Calculated properties

low-density a-InGaZnO4 model with ρ = 4.75 g·cm⁻³, O atom (neighbours In at 2.06 Å (which has 4 O), In at 2.16 Å (5 O), Zn at 2.16 Å (4 O), In at 2.34 Å (6 O); 2.42 Å from the defect) at an O vacancy (charge +2; the missing O was bonded to 2 In and 2 Zn; nearest metals Zn at 1.9 Å, Zn at 2.3 Å, In at 2.3 Å, In at 3.0 Å and Zn at 3.3 Å) / r²SCAN (remark: not checked against measurements; a learned potential made the glass; the structure isn't a minimum in HSE06; includes a lasting rearrangement of the glass; without the cell's charged background, about 0.2 eV higher per unit of positive charge; with the core hole its sign may differ) / O 1s binding energy shift in the initial-state approximation, relative to the O mean in the pristine film 0.41 eV / initial-state O 1s core-level shift (CLS) from the same atom's binding energy in the pristine structure 0.81 eV
amorphous In-Ga-Zn oxide (In:Ga:Zn = 1:3:2), O atom (bonded to 3 Ga and 1 Zn; to 2 Ga and 1 Zn without the defect; 3.76 Å from the defect) at interstitial H (charge -1; as a hydroxyl; nearest metals Ga at 2.4 Å, Zn at 2.6 Å, In at 3.0 Å, Ga at 3.1 Å and Zn at 3.3 Å) / r²SCAN (remark: not checked against measurements; a learned potential made the glass; metals trap two of the electrons, and in HSE06 such forms are almost never as stable as charge +1; includes a lasting rearrangement of the glass; without the cell's charged background, about 0.2 eV higher per unit of positive charge; with the core hole its sign may differ) / O 1s binding energy shift in the initial-state approximation, relative to the O mean in the pristine film 0.64 eV / initial-state O 1s core-level shift (CLS) from the same atom's binding energy in the pristine structure 0.33 eV
a-In–Ga–Zn–O with cation ratio In:Ga:Zn = 1:1:4, O atom (bonded to 1 In and 2 Zn; to 1 In and 3 Zn without the defect; 3.76 Å from the defect) at interstitial H (charge +1; as a hydroxyl; nearest metals Zn at 2.5 Å, In at 2.6 Å, Ga at 2.7 Å, In at 2.8 Å and Zn at 2.9 Å) / r²SCAN (remark: not checked against measurements; a learned potential made the glass; without the cell's charged background, about 0.2 eV higher per unit of positive charge; with the core hole its sign may differ) / O 1s binding energy shift in the initial-state approximation, relative to the O mean in the pristine film -0.36 eV / initial-state O 1s core-level shift (CLS) from the same atom's binding energy in the pristine structure 0.13 eV
amorphous In-Ga-Zn oxide (In:Ga:Zn = 3:1:2), O atom (bonded to 2 In and 2 Zn; 3.52 Å from the defect) at interstitial H (charge -1; as H on metal; nearest metals In at 1.8 Å, In at 2.0 Å, In at 2.8 Å, In at 3.0 Å and In at 3.4 Å) / r²SCAN (remark: not checked against measurements; a learned potential made the glass; usually not the lowest form at this charge; includes a lasting rearrangement of the glass; without the cell's charged background, about 0.2 eV higher per unit of positive charge; with the core hole its sign may differ) / O 1s binding energy shift in the initial-state approximation, relative to the O mean in the pristine film -0.14 eV / initial-state O 1s core-level shift (CLS) from the same atom's binding energy in the pristine structure 0.07 eV
a-In–Ga–Zn–O with cation ratio In:Ga:Zn = 1:2:1, O atom (bonded to 1 In, 1 Ga and 1 Zn; to 2 In, 1 Ga and 1 Zn without the defect; 3.67 Å from the defect) at interstitial H (charge -1; as a hydroxyl; nearest metals In at 2.6 Å, Ga at 2.6 Å, In at 2.6 Å, Ga at 2.9 Å and Ga at 3.3 Å) / r²SCAN (remark: not checked against measurements; a learned potential made the glass; metals trap two of the electrons, and in HSE06 such forms are almost never as stable as charge +1; includes a lasting rearrangement of the glass; without the cell's charged background, about 0.2 eV higher per unit of positive charge; with the core hole its sign may differ) / O 1s binding energy shift in the initial-state approximation, relative to the O mean in the pristine film -0.33 eV / initial-state O 1s core-level shift (CLS) from the same atom's binding energy in the pristine structure -0.72 eV
a-InGaO (In:Ga = 1:1), O atom (bonded to 2 In and 1 Ga; 3.73 Å from the defect) at interstitial H (charge -1; as a hydroxyl; nearest metals Ga at 2.5 Å, In at 2.6 Å, In at 2.8 Å, In at 2.9 Å and In at 3.0 Å) / r²SCAN (remark: not checked against measurements; a learned potential made the glass; metals trap two of the electrons, and in HSE06 such forms are almost never as stable as charge +1; includes a lasting rearrangement of the glass; without the cell's charged background, about 0.2 eV higher per unit of positive charge; with the core hole its sign may differ) / O 1s binding energy shift in the initial-state approximation, relative to the O mean in the pristine film -0.27 eV / initial-state O 1s core-level shift (CLS) from the same atom's binding energy in the pristine structure -0.12 eV
a-GaZnO (Ga:Zn = 1:1), O atom (bonded to 4 Zn; 3.08 Å from the defect) at interstitial H (charge +1; as a hydroxyl; nearest metals Ga at 2.2 Å, Zn at 2.4 Å, Zn at 2.5 Å, Zn at 2.6 Å and Ga at 2.7 Å) / r²SCAN (remark: not checked against measurements; a learned potential made the glass; without the cell's charged background, about 0.2 eV higher per unit of positive charge; with the core hole its sign may differ) / O 1s binding energy shift in the initial-state approximation, relative to the O mean in the pristine film -0.12 eV / initial-state O 1s core-level shift (CLS) from the same atom's binding energy in the pristine structure -0.08 eV
amorphous Ga-Zn oxide (Ga:Zn = 1:2), O atom (bonded to 3 Zn; to 1 Ga and 2 Zn without the defect; 2.63 Å from the defect) at an O vacancy (charge 0; the missing O was bonded to 2 Ga and 2 Zn; nearest metals Ga at 1.6 Å, Ga at 1.7 Å, Zn at 2.6 Å, Zn at 2.8 Å and Zn at 3.3 Å) / r²SCAN (remark: not checked against measurements; a learned potential made the glass; includes a lasting rearrangement of the glass; with the core hole its sign may differ) / O 1s binding energy shift in the initial-state approximation, relative to the O mean in the pristine film -0.72 eV / initial-state O 1s core-level shift (CLS) from the same atom's binding energy in the pristine structure -0.04 eV
Ga2O3 in the amorphous phase, O atom (bonded to 3 Ga; 3.10 Å from the defect) at interstitial H (charge -1; as a hydroxyl; nearest metals Ga at 2.4 Å, Ga at 2.4 Å, Ga at 2.8 Å, Ga at 3.2 Å and Ga at 3.4 Å) / r²SCAN (remark: not checked against measurements; a learned potential made the glass; metals trap two of the electrons, and in HSE06 such forms are almost never as stable as charge +1; includes a lasting rearrangement of the glass; without the cell's charged background, about 0.2 eV higher per unit of positive charge; with the core hole its sign may differ) / O 1s binding energy shift in the initial-state approximation, relative to the O mean in the pristine film -0.43 eV / initial-state O 1s core-level shift (CLS) from the same atom's binding energy in the pristine structure -0.34 eV
a-GaZnO (Ga:Zn = 5:1), O atom (bonded to 2 Ga and 1 Zn; 3.84 Å from the defect) at interstitial H (charge +1; as a hydroxyl; nearest metals Ga at 2.5 Å, Ga at 2.5 Å, Zn at 2.5 Å, Zn at 2.5 Å and Ga at 2.6 Å) / r²SCAN (remark: not checked against measurements; a learned potential made the glass; includes a lasting rearrangement of the glass; without the cell's charged background, about 0.2 eV higher per unit of positive charge; with the core hole its sign may differ) / O 1s binding energy shift in the initial-state approximation, relative to the O mean in the pristine film -0.60 eV / initial-state O 1s core-level shift (CLS) from the same atom's binding energy in the pristine structure -0.25 eV
a-In–Ga–Zn–O with cation ratio In:Ga:Zn = 3:1:1, O atom (bonded to 1 In and 3 Zn; 3.93 Å from the defect) at interstitial H (charge -1; as H on metal; nearest metals In at 1.9 Å, In at 2.1 Å, In at 2.9 Å, In at 3.2 Å and In at 3.7 Å) / r²SCAN (remark: not checked against measurements; a learned potential made the glass; usually not the lowest form at this charge; includes a lasting rearrangement of the glass; without the cell's charged background, about 0.2 eV higher per unit of positive charge; with the core hole its sign may differ) / O 1s binding energy shift in the initial-state approximation, relative to the O mean in the pristine film -0.33 eV / initial-state O 1s core-level shift (CLS) from the same atom's binding energy in the pristine structure -0.28 eV
a-In–Ga–Zn–O with cation ratio In:Ga:Zn = 4:1:1, O atom (bonded to 4 In; 2.67 Å from the defect) at an O vacancy (charge +2; the missing O was bonded to 3 In and 1 Ga; nearest metals Ga at 2.1 Å, In at 2.5 Å, In at 2.5 Å, In at 2.6 Å and Zn at 2.8 Å) / r²SCAN (remark: not checked against measurements; a learned potential made the glass; without the cell's charged background, about 0.2 eV higher per unit of positive charge; with the core hole its sign may differ) / O 1s binding energy shift in the initial-state approximation, relative to the O mean in the pristine film 0.43 eV / initial-state O 1s core-level shift (CLS) from the same atom's binding energy in the pristine structure 0.60 eV
a-InGaO (In:Ga = 1:5), O atom (bonded to 3 Ga; 3.90 Å from the defect) at an O vacancy (charge +2; the missing O was bonded to 3 Ga; nearest metals Ga at 1.7 Å, Ga at 2.1 Å, Ga at 2.2 Å, Ga at 2.4 Å and Ga at 3.2 Å) / r²SCAN (remark: not checked against measurements; a learned potential made the glass; without the cell's charged background, about 0.2 eV higher per unit of positive charge; with the core hole its sign may differ) / O 1s binding energy shift in the initial-state approximation, relative to the O mean in the pristine film 0.97 eV / initial-state O 1s core-level shift (CLS) from the same atom's binding energy in the pristine structure 1.24 eV
a-In–Ga–Zn–O with cation ratio In:Ga:Zn = 4:2:3, O atom (bonded to 1 In, 1 Ga and 1 Zn; 3.96 Å from the defect) at an O vacancy (charge 0; the missing O was bonded to 1 In, 1 Ga and 1 Zn; nearest metals Ga at 1.5 Å, Zn at 1.6 Å, In at 2.1 Å, In at 3.2 Å and In at 3.4 Å) / r²SCAN (remark: not checked against measurements; a learned potential made the glass; with the core hole its sign may differ) / O 1s binding energy shift in the initial-state approximation, relative to the O mean in the pristine film -0.09 eV / initial-state O 1s core-level shift (CLS) from the same atom's binding energy in the pristine structure 0.04 eV
a-In–Ga–Zn–O with cation ratio In:Ga:Zn = 2:1:1, O atom (bonded to 1 In, 2 Ga and 1 Zn; 2.56 Å from the defect) at an O vacancy holding two H (charge 0; as two H on metals; the missing O was bonded to 2 Ga and 1 Zn; nearest metals Ga at 1.9 Å, Zn at 1.9 Å, Ga at 2.2 Å, Ga at 2.8 Å and In at 3.6 Å) / r²SCAN (remark: not checked against measurements; a learned potential made the glass; includes a lasting rearrangement of the glass; with the core hole its sign may differ) / O 1s binding energy shift in the initial-state approximation, relative to the O mean in the pristine film 0.08 eV / initial-state O 1s core-level shift (CLS) from the same atom's binding energy in the pristine structure -0.28 eV
a-In–Ga–Zn–O with cation ratio In:Ga:Zn = 2:3:1, O atom (bonded to 3 In and 1 Zn; 3.65 Å from the defect) at an O vacancy holding two H (charge +2; as one H on metal and a hydroxyl; the missing O was bonded to 2 In, 1 Ga and 1 Zn; nearest metals Ga at 1.8 Å, In at 2.2 Å, Zn at 2.5 Å, In at 2.5 Å and In at 3.6 Å) / r²SCAN (remark: not checked against measurements; a learned potential made the glass; without the cell's charged background, about 0.2 eV higher per unit of positive charge; with the core hole its sign may differ) / O 1s binding energy shift in the initial-state approximation, relative to the O mean in the pristine film -0.21 eV / initial-state O 1s core-level shift (CLS) from the same atom's binding energy in the pristine structure 0.40 eV